Calculated properties

V_Ga near the interface of an Al$_{2}$O$_{3}$ layer on the As-terminated In$_{0.5}$Ga$_{0.5}$As(001) surface, 8.4 Å into the In0.5Ga0.5As from interface 2, the lower As-terminated (001) face of In0.5Ga0.5As against Al2O3, at a site bonded to 4 As by DFT-HSE06 (remark: one site in one model; a metastable level; this method missed its lab check) → trap energy E$_{T}$ − E$_{V}$ for the -1/-2 transition, with respect to the In$_{0.5}$Ga$_{0.5}$As valence band 0.13 eV, E$_{C}$ − E$_{t}$ (-1/-2, In$_{0.5}$Ga$_{0.5}$As) 0.39 eV, (-1/-2) charge transition level above the VBM of amorphous Al$_{2}$O$_{3}$ 3.72 eV, (-1/-2) charge transition level below the CBM of amorphous Al$_{2}$O$_{3}$ 1.72 eV